Simulation summary

Calculations on LaYPt4Ge4 [P4mm] with r2SCAN yield a states at the Fermi level per eV per atom of its element (La 5d) of 0.69, a states at the Fermi level per eV per atom of its element (La 4f) of 0.10, a states at the Fermi level per eV per atom of its element (Y 4d) of 0.71, a states at the Fermi level per eV per atom of its element (Pt 5d) of 0.36, a states at the Fermi level per eV per atom of its element (Ge 4s) of 0.075 and a states at the Fermi level per eV per atom of its element (Ge 4p) of 0.36.
Calculations on CaV2Ga4 [I4/mmm] with r2SCAN yield a states at the Fermi level per eV per atom of its element (Ca 3d) of 0.13, a states at the Fermi level per eV per atom of its element (V 3d) of 0.32, a states at the Fermi level per eV per atom of its element (Ga 4s) of 0.018 and a states at the Fermi level per eV per atom of its element (Ga 4p) of 0.091.
Calculations on SrPt<sub>6</sub>B<sub>2</sub> [P6/mmm] with r2SCAN yield a states at the Fermi level per eV per atom of its element (Sr 4d) of 0.068, a states at the Fermi level per eV per atom of its element (Pt 5d) of 0.29 and a states at the Fermi level per eV per atom of its element (B 2p) of 0.13.
Calculations on Rh<sub>2</sub>Te [Pnma] with r2SCAN yield a states at the Fermi level per eV per atom of its element (Rh 4d) of 0.29, a states at the Fermi level per eV per atom of its element (Te 5s) of 0.021 and a states at the Fermi level per eV per atom of its element (Te 5p) of 0.15.
With r2SCAN, we obtain for LaFe<sub>2</sub>Al<sub>3</sub> [Cmcm] a states at the Fermi level per eV per atom of its element (La 5d) of 0.62, a states at the Fermi level per eV per atom of its element (La 4f) of 0.072, a states at the Fermi level per eV per atom of its element (Fe 3d) of 0.90 and a states at the Fermi level per eV per atom of its element (Al 3p) of 0.21.
Calculations on Sr<sub>16</sub>Cu<sub>8</sub>O<sub>16</sub>(BO<sub>3</sub>)(CO<sub>3</sub>)<sub>7</sub> [P1] with r2SCAN yield a states at the Fermi level per eV per atom of its element (Sr 4d) of 0.001, a states at the Fermi level per eV per atom of its element (Cu 3d) of 0.20, a states at the Fermi level per eV per atom of its element (B 2p) of 0.00, a states at the Fermi level per eV per atom of its element (C 2p) of 0.00 and a states at the Fermi level per eV per atom of its element (O 2p) of 0.057.
Calculations on LaCo2SbAs [P4/nmm] with r2SCAN yield a states at the Fermi level per eV per atom of its element (As 4p) of 0.17.
With r2SCAN, we obtain for La<sub>4</sub>Ru<sub>2</sub>Ag [Cc] a states at the Fermi level per eV per atom of its element (La 5d) of 0.64, a states at the Fermi level per eV per atom of its element (La 4f) of 0.058, a states at the Fermi level per eV per atom of its element (Ru 4d) of 0.26 and a states at the Fermi level per eV per atom of its element (Ag 4d) of 0.029.
Calculations on La5Sn2 [C2/c] with r2SCAN yield a states at the Fermi level per eV per atom of its element (La 5d) of 1.08, a states at the Fermi level per eV per atom of its element (La 4f) of 0.11, a states at the Fermi level per eV per atom of its element (Sn 5s) of 0.019 and a states at the Fermi level per eV per atom of its element (Sn 5p) of 0.25.
With r2SCAN, we obtain for Ba<sub>2</sub>PdGe<sub>3</sub> [Fmmm] a states at the Fermi level per eV per atom of its element (Ba 5d) of 0.49, a states at the Fermi level per eV per atom of its element (Pd 4d) of 0.35, a states at the Fermi level per eV per atom of its element (Ge 4s) of 0.016 and a states at the Fermi level per eV per atom of its element (Ge 4p) of 0.55.
With r2SCAN, we obtain for VSb<sub>2</sub> [C2/m] a states at the Fermi level per eV per atom of its element (V 3d) of 0.45, a states at the Fermi level per eV per atom of its element (Sb 5s) of 0.006 and a states at the Fermi level per eV per atom of its element (Sb 5p) of 0.057.
With r2SCAN, we obtain for RhPtSi [F-43m] a states at the Fermi level per eV per atom of its element (Rh 4d) of 0.42, a states at the Fermi level per eV per atom of its element (Pt 5d) of 0.20 and a states at the Fermi level per eV per atom of its element (Si 3p) of 0.17.
Calculations on HfTa5Mn6 [Cmmm] with r2SCAN yield a states at the Fermi level per eV per atom of its element (Hf 5d) of 0.13, a states at the Fermi level per eV per atom of its element (Ta 5d) of 0.13 and a states at the Fermi level per eV per atom of its element (Mn 3d) of 0.46.
With r2SCAN+rVV10, we obtain for Ag8BiTe6 [R-3] a states at the Fermi level per eV per atom of its element (Ag 4d) of 0.12, a states at the Fermi level per eV per atom of its element (Bi 6s) of 0.074, a states at the Fermi level per eV per atom of its element (Bi 6p) of 0.12, a states at the Fermi level per eV per atom of its element (Te 5s) of 0.009 and a states at the Fermi level per eV per atom of its element (Te 5p) of 0.89.
With r2SCAN, we obtain for YCoGa<sub>4</sub> [Cmcm] a states at the Fermi level per eV per atom of its element (Y 4d) of 0.33, a states at the Fermi level per eV per atom of its element (Co 3d) of 0.61, a states at the Fermi level per eV per atom of its element (Ga 4s) of 0.043 and a states at the Fermi level per eV per atom of its element (Ga 4p) of 0.18.
Calculations on LiRh<sub>2</sub>Be<sub>2</sub> [P4/mbm] with r2SCAN yield a states at the Fermi level per eV per atom of its element (Rh 4d) of 0.48.